First-principles data

[r²SCAN] alpha-quartz SiO2, As(Si), global-minimum configuration found for each charge state (remark: not checked against measurements): (+/-) CTL above the VBM = 3.44 eV, dε(+1/-1)/dP, referenced to the VBM = 84 meV/GPa, ∂(E_CBM − ε(+1/-1))/∂P = 9 meV/GPa
[scalar-relativistic LDA] Mn–Ga pair (neutral atoms, isolated), lowest electronic state found, relative to the separated-atom limit (remark: not checked against measurements): pair potential V(r) at r = 2 Å = -0.947 eV, pair potential V(r) at r = 2.2 Å = -1.468 eV
[r²SCAN+rVV10] freestanding (010)-oriented monoclinic Hf0.5Zr0.5O2 (P21/c) thin film with a thickness of 6 cation layers, alternating Hf and Zr planes, 3 H2O adsorbed per 27 Å² cell on each surface (remark: not checked against measurements; some molecules are loosely bound and turn easily; sensitive to the arrangement of H): ⟨d_bond⟩ in cation layer 1 from the higher-E_vac face = 2.129 Å, ⟨d_bond⟩ in cation layer 2 from the higher-E_vac face = 2.136 Å, ⟨d_bond⟩ in cation layer 3 from the higher-E_vac face = 2.135 Å, ⟨d_bond⟩ in cation layer 4 from the higher-E_vac face = 2.135 Å, ⟨d_bond⟩ in cation layer 5 from the higher-E_vac face = 2.136 Å, ⟨d_bond⟩ in cation layer 6 from the higher-E_vac face = 2.128 Å
[r²SCAN] V_O defect in amorphous In-Ga-Zn oxide, In/Ga/Zn = 10/1/1, averaged over O sites with O–In coordination number 3 (remark: a learned potential made the glass; not checked against measurements): ΔE_site relative to the average oxygen site (charge +2) = -0.12 eV
[HSE06-D3(BJ)//r²SCAN+rVV10 with a ωB97M-V cluster correction] H-covered Si(001)-2×1, strained by −1.5% in its plane, reaction C (second layer) + Si (top layer) → C (top layer) + Si (second layer) (direct exchange between the top two layers; the two bonded atoms swap places directly, with no adatom or vacancy to help), surface supercell of 2.29 nm² (remark: not checked against measurements): energy change of the reaction = -0.25 eV
[r²SCAN+rVV10] W(NtBu)2(NMe2)2 adsorbed on Si(110), with one H on each top Si atom, molecular adsorption, coverage 0.60 nm⁻²: sum of the net atomic Bader charges over the adsorbate = -0.01 e, VL shift upon adsorption = -0.20 eV
[HSE06 on r²SCAN+rVV10 geometries] 4-layer stack of H-MoTe2 in AbA BcB AbA BcB stacking, stacking order: bottom → top, anions: uppercase (remark: not checked against measurements): average electrostatic potential at the atoms of layer 2 relative to those of layer 1 (layers numbered from the bottom) = -40.9 mV, average electrostatic potential at the atoms of layer 3 relative to those of layer 2 (layers numbered from the bottom) = 48.5 mV, average electrostatic potential at the atoms of layer 4 relative to those of layer 3 (layers numbered from the bottom) = -57.1 mV
[rev-vdW-DF2//r²SCAN+rVV10] clean ruthenium (0001) surface, reaction Ru(tmm)(CO)3 → C7H5O3Ru* + H* (by C-H scission; Ru(tmm)(CO)3 = tricarbonyl(trimethylenemethane)ruthenium) at a full inhibitor layer of methanethiol (bound by MeSH → CH3S* + ½ H2; 6.3 per nm²), supercell area of 1.57 nm² (remark: not checked against measurements; an unconfirmed saddle; the inhibitors move aside, over an unknown barrier): energy of the transition state with respect to the separated reactants = 1.97 eV, ETS − EIS, with the adsorbed state as initial state (IS) = 2.26 eV, shift of the transition-state energy by the inhibitor, inhibited less uninhibited surface, each at its best site = 5.00 eV
[r²SCAN] a-In–Ga–Zn–O with cation ratio In:Ga:Zn = 1:1:2, O atom (bonded to 1 In, 1 Ga and 2 Zn at 1.90 to 2.28 Å), no defects, quench #6 (remark: such values missed their lab check; a learned potential made the glass): ¹⁷O NMR quadrupolar coupling parameter C_Q = 4.32 MHz, electric field gradient asymmetry parameter = 0.41
[r²SCAN on r²SCAN+rVV10 geometries] distorted, bare (100) slab of cubic TaN, Si atom (bonded to N and 3 C; one of 2 alike) of intact adsorbed SiMe3(NHSiMe3), adsorbed at a surface density of 0.65 × 10¹⁴ per cm² (remark: the thin slab distorts; the surface is metastable, as it has a lower form; at best metastable, as a reacted form is lower; the hole is probably overscreened in this small cell): Bader atomic charge q(Si) in the core-hole final state, hole charge counted = 2.04 e, core-hole-induced increase in the adsorbate's Bader electron count (overestimates CT) = 0.45
[r²SCAN + a Boltzmann size-effect model] CrB-type VB (space group Cmcm), (111) top surface, current in that plane and perpendicular to [10-1], single crystal with fully diffuse surfaces (remark: not checked against measurements; its bulk resistivity comes from a calculation that missed its lab check): square-wire resistivity at 295 K and 5 nm linewidth = 30.6 uOhm cm, square-wire resistivity at 295 K and 10 nm linewidth = 19.7 uOhm cm, square-wire resistivity at 295 K and 20 nm linewidth = 14.1 uOhm cm
[scalar-relativistic MP2] B–Lu pair (neutral atoms, isolated), lowest electronic state found, relative to the separated-atom limit (remark: not checked against measurements): pair potential V(r) at r = 1.1 Å = 23.01 eV, pair potential V(r) at r = 1.2 Å = 14.05 eV, pair potential V(r) at r = 1.3 Å = 8.631 eV, pair potential V(r) at r = 1.4 Å = 5.193 eV, pair potential V(r) at r = 1.5 Å = 2.936 eV, pair potential V(r) at r = 1.6 Å = 1.464 eV
[LAK on r²SCAN geometries] a-In–Ga–Zn–O with cation ratio In:Ga:Zn = 2:3:1, Ga atom (neighbours O at 1.84, 1.85 and 1.96 Å; nearest metal Ga at 2.88 Å; 1.8 Å from the defect) with the most spin in its sphere at an O vacancy (charge +1; the missing O was bonded to 1 In and 2 Ga; nearest metals Ga at 1.8 Å, In at 2.3 Å, Ga at 2.6 Å, Ga at 3.4 Å and Ga at 3.8 Å) (remark: a learned potential made the glass; this form is never the stable one in HSE06): l = 0 component of the spin population in the atom's PAW augmentation sphere = 0.128 electrons, on-site p spin magnetisation within the PAW radius = 0.097 electrons, nd↑ − nd↓ in the atom's PAW sphere = 0.002 electrons
[r²SCAN with semicore states] amorphous InGaZnO4 with a low mass density of 5.24 g cm⁻³, Ga atom (bonded to 4 O at 1.86 to 1.92 Å), no defects, quench #2 (remark: such values missed their lab check; a learned potential made the glass): ⁷¹Ga quadrupolar coupling constant C_Q = 28.1 MHz
[ωB97X-D3(BJ)] gaseous LaS, name: lanthanum monosulfide: La partial atomic charge (Hirshfeld) = 0.55 e, S partial atomic charge (Hirshfeld) = -0.55 e, net Hirshfeld spin population at the La site = 0.99, net Hirshfeld spin population at the S site = 0.01
[binary-encounter-Bethe (BEB) theory on Hartree-Fock orbitals with an ωB97M-V threshold] gaseous SiHFBr, name: bromofluorosilyl radical (remark: not checked against measurements): Maxwellian electron-impact ionization rate coefficient at Te = 2 eV = 2.4e-16 m³/s, Maxwellian electron-impact ionization rate coefficient at Te = 3 eV = 1.8e-15 m³/s, Maxwellian electron-impact ionization rate coefficient at Te = 5 eV = 1.1e-14 m³/s, Maxwellian electron-impact ionization rate coefficient at Te = 10 eV = 5.7e-14 m³/s
[HISS] an O vacancy with added NH near the interface of amorphous SiO2 on amorphous InGaZnO4, 6.4 Å into the amorphous InGaZnO4 from interface 1 (remark: one site in one model; a metastable level in HSE06; the passivant doesn't stay bonded at the defect; includes a wider rearrangement of the stack; an unsure charge correction; the same calculation in HSE06 missed its lab check): (+2/+1) charge transition level above the a-InGaZnO4 VBM = 2.52 eV
[ωB97M-V//ωB97X-D3(BJ)] the gas-phase dissociative electron attachment e⁻ + SeOF2 → SeF2⁻ + O (remark: not checked against measurements): minimum energy thermochemically required for the reaction at 0 K = 2.31 eV
[rev-vdW-DF2] atomic H adsorbed on bare RuO2(110), coverage 0.85 per nm²: shortest bond from adsorbate H to surface O = 0.97 Å
[r²SCAN] an extra Cu atom in amorphous Ta3N5, charge +2, mean over cells' lowest sites (remark: this method missed its lab check; a learned potential made the glass): d_min(Cu–X), X = any neighbouring atom = 2.00 Å
[PBE0-D3(BJ)//ωB97X-D3(BJ)] polar dissociation of an isolated CHFI2 molecule to CHI2⁺ and F⁻ by electron impact (remark: not checked against measurements): minimum energy thermochemically required for the reaction at 0 K = 8.92 eV
[r²SCAN-D4//ωB97X-D3(BJ)] gas-phase dissociation Hf(NMe2)(OH)3 → Hf(OH)3 + NMe2 (remark: not checked against measurements): bond strength (BDE, 0 K) = 3.73 eV
[PBE0-D3(BJ)/SMD//B3LYP-D4 with 12 explicit outer waters] reaction [Cu(H2O)6]²⁺ + Br⁻ ⇌ [CuBr(H2O)4]⁺ + 2 H2O in aqueous solution (remark: the same calculation in ωB97M-V/SMD missed its lab check; the method's mean absolute error on like measurements is 2.2 log units): common logarithm of the equilibrium binding constant at 25 °C = 3.6
[HSE06] Si_Al in the W(110)/a-Al2O3/W(110) stack with 6.2 excess O per nm², amorphous Al2O3 region, 3.1 Å away from the last atomic plane of the electrode at interface 1, bonded to 4×O, 8.8×10¹³ cm⁻² (remark: one site in one model; unstable Bader basins): electron transfer to the electrode from the defect (QTAIM/Bader), number of electrons = 0.47, Bader charge on Si = 3.31 e
[RPBE//rev-vdW-DF2] CNH on Rh(111) (remark: the same calculation in rev-vdW-DF2 missed its lab check): ΔEf (vs. CH4(g), NH3(g), H2(g)) = 2.09 eV
[r²SCAN] monoclinic HfO2 (space group P21/c, No. 14), Rh(Hf), M_tot = 3 μ_B at q = +2, M_tot = 2 μ_B at q = +1 (remark: the same atoms are lower as another defect; the spin is unsure; one charge would lose its carrier to a band): configuration coordinate displacement ΔQ for the +2/+1 transition = 1.53 amu^½ Å, largest atomic displacement between the +2 and +1 charge states = 0.10 Å
[RPBE//r²SCAN+rVV10] uncovered (10-10) surface of beta-phase Si3N4, etch step SOCl2(g) → Cl (on 1 Si) + SOCl (on 1 N), with the surface's N-Si parted (SOCl2 breaking its S-Cl bond), in-plane cell area of 1.32 nm² (remark: not checked against measurements): E(product) − E(separated reactants) = -2.79 eV
[r²SCAN] Cu(Al) Σ11 (113)/[1-10] symmetric tilt grain boundary, fcc Cu host with Al at the boundary, 0.85 nm² per solute atom (remark: not checked against measurements): solute energy at the most stable free-surface site on either side of the fracture, relative to substitutional solution in bulk Cu (negative = segregates) = -0.08 eV
[LDA] Ce-doped tetragonal ZrO2 (P42/nmc) with 12.5% of the cation sites substituted, in-plane lattice fixed to the polar phase's (111) plane at +2% biaxial strain, most stable orientation of this phase, one Zr28Ce4O64 special quasirandom structure (remark: not checked against measurements): pseudocubic short-axis length = 5.111 Å, bpc (apc ≤ bpc ≤ cpc) = 5.117 Å, longest pseudocubic lattice parameter = 5.205 Å
[r²SCAN with HSE06 band edges] monoclinic B4C (space group Cm, No. 8), Ge(C), Wyckoff site 2a, coordination number 6 with B ligands, mean distance 1.74 Å, each chemical potential equal to the energy per atom of the pure element (remark: not checked against measurements): defect formation energy E^f for a mid-gap Fermi level = 2.54 eV, most stable charge state with the Fermi level at midgap = 0.00 e
[PBEsol] TiO2:Si (rutile, 1 Si_Ti in 8 f.u.), coherently strained (001) film, biaxial ε∥ = 0%, C2/m symmetry (remark: not checked against measurements): strain energy with respect to the stress-free structure = 0.0 meV per formula unit, ⟨σ∥⟩ (tension positive) = 0.0 GPa
[scalar-relativistic r²SCAN] Kr–Mo pair (neutral atoms, isolated), energetically lowest electronic state obtained: highest occupied orbital eigenvalue εH at 0.3 Å = -4.37 eV, highest occupied orbital eigenvalue εH at 0.35 Å = -4.57 eV, highest occupied orbital eigenvalue εH at 0.4 Å = -4.94 eV, highest occupied orbital eigenvalue εH at 0.45 Å = -5.64 eV, highest occupied orbital eigenvalue εH at 0.5 Å = -4.47 eV, highest occupied orbital eigenvalue εH at 0.6 Å = -4.76 eV